An H atom (neighbours Zn at 1.62 Å (which has 3 O), In at 1.91 Å (4 O); nearest O at 2.45 and 2.58 Å) at an O vacancy holding one H (charge -1; as H on metal; the missing O was bonded to 1 In, 1 Ga and 1 Zn; nearest metals Ga at 1.4 Å, In at 1.7 Å, Zn at 2.2 Å, Zn at 3.3 Å and In at 3.5 Å) in am-InGaZnO4 was studied in LAK on r2SCAN geometries (remark: such values missed their lab check, which had only other elements; a learned potential made the glass; metals trap two of the electrons, and in HSE06 such forms are almost never as stable as charge +1), where its C_Q (e²qQ/h) of ²H equals 0.096 MHz and its quadrupolar asymmetry equals 0.02.